Computed values

transition-state theory on rev-vdW-DF2//r2SCAN+rVV10 predicts that the reaction Ru(PhEt)(Et-chd·H)* + H2 → RuH(PhEt)* + Et-chd·H2 on amorphous Al2O3 with 7.2 OH sites per square nanometer on which Ru(PhEt)(Et-chd) has chemisorbed by Ru-O bond formation and H transfer from surface O-H to the Et-chd ligand (1.11 nm² surface unit cell, gas-phase pressure of 10 Pa) (remark: not checked against measurements; a higher saddle may lie on the way; a lower path may exist; its electronic state is in doubt; one patch of a glass that a learned potential made; the slab has a lower form; with estimated vibrations) has a log10 of the rate constant from the adsorbed state in s⁻¹ at 250 °C of -2.5. transition-state theory on rev-vdW-DF2//r2SCAN+rVV10 gives the reaction HfCl4 → HfCl3* + Cl* (opening one of the surface's Si-O bonds) on amorphous SiO2 with 4.1 F per nm² (1.45 nm² cell, gas at 10 Pa) (remark: this method missed its lab check on sticking probabilities; one patch of a glass that a learned potential made; the slab has a lower form; with estimated vibrations) a log10 of the rate constant from the adsorbed state in s⁻¹ at 250 °C of 1.3. transition-state theory on optB88-vdW//r2SCAN+rVV10 gives the reaction [C6H6N]* + Zr(NMe2)4 → NMe2* + [C6H6N]Zr(NMe2)3 (Zr(NMe2)4 = tetrakis(dimethylamido)zirconium) at a full inhibitor layer of aniline (bound by aniline → C6H6N* + ½ H2; 4.5 per nm²) on bare TiN(100) (1.78 nm² cell, gas at 10 Pa) (remark: not checked against measurements; from a constrained structure, not a true saddle; its electronic state is in doubt; with estimated vibrations) a log10 of the rate constant from the adsorbed state in s⁻¹ at 250 °C of -32.9. transition-state theory on rev-vdW-DF2//r2SCAN+rVV10 predicts that the reaction [C2H3O2]* + HfCp2Me2 → Me* + [C2H3O2]Hf(C5H5)2Me (HfCp2Me2 = bis(cyclopentadienyl)dimethylhafnium) at a full inhibitor layer of acetic acid (bound by AcOH + NH2* → C2H3O2* + NH3; 4.3 per nm²), less one molecule per cell, on amorphous Si3N4 with surface densities of 4.3 NH2 and 4.3 NH per nm² (1.16 nm² surface unit cell, gas-phase pressure of 10 Pa) (remark: not checked against measurements; its edge-sharing tetrahedra may be unusually reactive; one patch of a glass that a learned potential made; the slab has a lower form; with estimated vibrations) has a log10 of the rate constant from the adsorbed state in s⁻¹ at 250 °C of -9.4. transition-state theory on rev-vdW-DF2//r2SCAN+rVV10 predicts that the reaction [C4H7O]* + HfCp(NMe2)3 → NMe2* + [C4H7O]Hf(C5H5)(NMe2)2* (HfCp(NMe2)3 = (cyclopentadienyl)tris(dimethylamido)hafnium) at a full inhibitor layer of butanal (bound by butanal → C4H7O* + ½ H2; 3.8 per nm²) on bare ruthenium(0001) (1.57 nm² surface unit cell, gas-phase pressure of 10 Pa) (remark: not checked against measurements; an unconfirmed saddle; with estimated vibrations) has a log10 of the rate constant from the adsorbed state in s⁻¹ at 250 °C of -17.1. transition-state theory on optB88-vdW//r2SCAN+rVV10 gives the reaction WCl5 → WCl4* + Cl* at a full inhibitor layer of aniline (bound by aniline → C6H6N* + ½ H2; 2.0 per nm²), less one molecule per cell, on bare tungsten(110) (1.48 nm² surface unit cell, gas-phase pressure of 10 Pa) (remark: not checked against measurements; with estimated vibrations) a log10 of the rate constant from the adsorbed state in s⁻¹ at 400 °C of 11.2. transition-state theory on optB88-vdW//r2SCAN+rVV10 predicts that the reaction O-H* + Hf(MeCp)2Me(OMe) → O-Hf(MeCp)2Me* + MeOH (Hf(MeCp)2Me(OMe) = methoxo(methyl)bis(methylcyclopentadienyl)hafnium) at a full inhibitor layer of acetylacetone (enol) (bound by Hacac + OH* → C5H7O2* + H2O; 3.3 per nm²), less one molecule per cell, on OH-terminated amorphous HfO2 (6.7 OH nm⁻²) (1.19 nm² surface unit cell, gas-phase pressure of 10 Pa) (remark: not checked against measurements; a spectator ligand has slipped on or left its metal; one patch of a glass that a learned potential made; with estimated vibrations) has a log10 of the rate constant from the adsorbed state in s⁻¹ at 250 °C of -10.1. transition-state theory on optB88-vdW//r2SCAN+rVV10 gives the reaction Ta(NMe2)5 → Ta(NMe2)4* + NMe2* (Ta(NMe2)5 = pentakis(dimethylamido)tantalum) at a full inhibitor layer of acetylacetone (enol) (bound by Hacac → C5H7O2* + ½ H2; 2.7 per nm²), less one molecule per cell, on bare copper(111) (1.48 nm² surface unit cell, gas-phase pressure of 10 Pa) (remark: not checked against measurements; an unconfirmed saddle; the inhibitors move aside, over an unknown barrier; with estimated vibrations) a log10 of the rate constant from the adsorbed state in s⁻¹ at 250 °C of -2.0. transition-state theory on ωB97M-V//r2SCAN+rVV10 predicts that the reaction O-[C3H9Si]* + MoO2Cl2 → O-MoOCl2(O[C3H9Si])* at a full inhibitor layer of (dimethylamino)trimethylsilane (bound by SiMe3(NMe2) + H* → SiC3H9* + C2H7N; 3.4 per nm²), less one molecule per cell, on OH-terminated amorphous TiO2 (4.1 OH nm⁻²) (1.46 nm² surface unit cell, gas-phase pressure of 10 Pa) (remark: not checked against measurements; one patch of a glass that a learned potential made; with estimated vibrations) has a log10 of the rate constant from the adsorbed state in s⁻¹ at 400 °C of -0.9.